Simulation summary

When Be on Al's site next to C on N's site in wurtzite AlN in P63mc (charge +1, spin 1/2, about Cs symmetry, nucleus: N with 4 Al at 1.85 to 1.91 Å, 3.16 Å from the atom with the most spin, mean of 2 alike) is calculated with DD-PBE0 on HSE06 geometries (remark: this charge is never the stable one), the isotropic part of the nitrogen-14 hyperfine tensor is 5.99 MHz, the ¹⁴N anisotropic hyperfine constant b (A∥ = a + 2b) is 2.06 MHz, the C_Q(¹⁴N) is -0.37 MHz and the spin density integrated over the atom's Voronoi cell is 0.037 electrons.

We ran DD-PBE0 on HSE06 geometries on the Au_i defect in wurtzite GaN (charge +2, spin 1/2, about Cs symmetry, nucleus: N with 2 Ga at 1.89 Å and 1 Au at 1.90 Å, with the most spin) and found that its isotropic part of the nitrogen-14 hyperfine tensor is 25.7 MHz, its ¹⁴N anisotropic hyperfine constant b (A∥ = a + 2b) is 34.8 MHz, its C_Q(¹⁴N) is 3.53 MHz and its spin density integrated over the atom's Voronoi cell is 0.712 electrons.

When the Re_Si defect in β-Si3N4 (charge +1, spin 1, about Cs symmetry, nucleus: N with 2 Si at 1.76 Å and 1 Re at 1.94 Å, 1.94 Å from the atom with the most spin) is calculated with DD-PBE0 on HSE06 geometries, the isotropic part of the nitrogen-14 hyperfine tensor is -2.18 MHz, the ¹⁴N anisotropic hyperfine constant b (A∥ = a + 2b) is 2.38 MHz, the C_Q(¹⁴N) is -1.67 MHz and the spin density integrated over the atom's Voronoi cell is 0.135 electrons.

When Mg_B-C_B in c-BN (charge -1, spin 1/2, about C1 symmetry, nucleus: N with 1 C at 1.40 Å, 2 B at 1.50 to 1.54 Å and 1 Mg at 1.84 Å, 1.4 Å from the atom with the most spin) is calculated with DD-PBE0 on HSE06 geometries (remark: this charge is never the stable one), the isotropic part of the nitrogen-14 hyperfine tensor is -7.15 MHz, the ¹⁴N anisotropic hyperfine constant b (A∥ = a + 2b) is 1.18 MHz, the C_Q(¹⁴N) is -4.41 MHz and the spin density integrated over the atom's Voronoi cell is 0.013 electrons.

When B_Si-Al_Si in sinoite (Si2N2O) (charge +1, spin 3/2, about C1 symmetry, nucleus: N with 1 B at 1.59 Å, 1 Si at 1.78 Å and 1 Al at 1.89 Å, with the most spin) is calculated with hybrid DFT (HSE06), the isotropic part of the nitrogen-14 hyperfine tensor is 9.56 MHz, the ¹⁴N anisotropic hyperfine constant b (A∥ = a + 2b) is 13.0 MHz, the C_Q(¹⁴N) is 4.61 MHz, the EFG asymmetry parameter η is 0.47, the spin density integrated over the atom's Voronoi cell is 0.831 electrons and the atomic s spin population ρ_s (PAW sphere) is 0.021 electrons.

When Si_C-N_C in cubic diamond (C) (charge 0, spin 1/2, about Cs symmetry, nucleus: N with 2 C at 1.44 Å and 1 Si at 1.65 Å, part of the defect, 2.04 Å from the atom with the most spin) is calculated with hybrid DFT (HSE06), the isotropic part of the nitrogen-14 hyperfine tensor is 91.8 MHz, the ¹⁴N anisotropic hyperfine constant b (A∥ = a + 2b) is 10.3 MHz, the spin density integrated over the atom's Voronoi cell is 0.182 electrons, the atomic s spin population ρ_s (PAW sphere) is 0.029 electrons and the p-orbital spin population in the atom's PAW sphere is 0.124 electrons.

We ran r2SCAN on HSE06 geometries on N on O's site next to N on O's site in monoclinic ZrO2 in P21/c (charge +2, spin 1, on the O site with 3 Zr at a mean 2.09 Å and the O site with 3 Zr at a mean 2.09 Å, about C1 symmetry, nucleus: N with 1 N at 1.26 Å and 3 Zr at 2.29 to 2.38 Å, part of the defect, 1.26 Å from the atom with the most spin) (remark: the ground state is unsure; in a test radical the isotropic part was over 25% off the all-electron value) and found that its isotropic part of the nitrogen-14 hyperfine tensor is 17.8 MHz and its ¹⁴N anisotropic hyperfine constant b (A∥ = a + 2b) is -9.50 MHz.